DFT results

- HCOOH(ads) → COOH(ads) + H(ads) on the Ru(10-11) surface: optB88-vdW//rev-vdW-DF2 (remark: not checked against measurements) Δ_rE for separately adsorbed species -0.70 eV
- the reaction Mo(CH3)I3* → MoI3* + CH3* on Mo(110): optB88-vdW//rev-vdW-DF2 (remark: this method puts whole depositions too far uphill; a bond is so stretched that an adsorbate may be little more than its pieces) Δ_rE for separately adsorbed species -0.48 eV
- carbon-depositing step CCCC* → CCC* + C* on the (111) face of iridium: optB88-vdW//rev-vdW-DF2 (remark: not checked against measurements) Δ_rE for separately adsorbed species -0.32 eV
- SiCl2F* → SiClF* + Cl* step on the Ni-terminated δ-Ni2Si(100) slab (axes b < a < c): RPBE//rev-vdW-DF2 (remark: not checked against measurements) Δ_rE for separately adsorbed species -0.04 eV
- F-Si(111) surface with each top Si atom singly terminated, etch step (*Si)2SiF2 + H2O(g) → (*Si)SiF2(OH) + *SiH (H2O breaking the Si-Si back bond; once the site has reacted with 1 F2), simulation cell of 1.15 nm²: HSE06-D3(BJ)//r2SCAN+rVV10 (remark: not checked against measurements; an adsorbed atom starts beneath the surface; other bonds change too) reaction energy from separated reactants to product -0.74 eV
- CH2NH2* → CH2* + NH2* on the Si-terminated C49-TiSi2(021) surface (a < c < b): RPBE//rev-vdW-DF2 (remark: not checked against measurements) Δ_rE for separately adsorbed species -0.73 eV
- SiOCH, modeled as methylated amorphous SiO2 with 2.8 Si-CH3 and 1.4 OH per nm², reaction AlH3(NMe3) → AlH3* + NMe3 (AlH3(NMe3) = trihydrido(trimethylamine)aluminium), A = 1.45 nm² per cell: HSE06-D3(BJ)//r2SCAN+rVV10 (remark: not checked against measurements; one patch of a glass that a learned potential made; the slab may have a lower form) ΔE_rxn (separated reactants → adsorbed products) -0.16 eV, ΔE_rxn (separated reactants → separated products) 0.37 eV, energy of desorption of the volatile product 0.53 eV
- clean Cu(111) surface, reaction HfCp(NMe2)3 → C11H22HfN3* + H* (by C-H scission; HfCp(NMe2)3 = (cyclopentadienyl)tris(dimethylamido)hafnium) at a full inhibitor layer of pyridine (bound by pyridine → C5H4N* + ½ H2; 4.7 per nm²), less one molecule per cell,, A = 1.48 nm² per cell: optB88-vdW//r2SCAN+rVV10 (remark: not checked against measurements; a product has no bond to the surface, and might desorb) ΔE_rxn (separated reactants → adsorbed products) 0.21 eV